DFT results

ωB97M-V/SMD//B3LYP-D4 with no outer waters run on monocation [Ti(OH)3(H2O)3]⁺ in water solution, geometry: distorted octahedral, multiplicity: 1 finished: Ti–OH Wiberg bond index (min) = 1.01, highest WBI among the Ti–OH bonds = 1.04, lowest Wiberg index between titanium and an aqua ligand = 0.26, maximum Ti–OH₂ Wiberg bond index = 0.28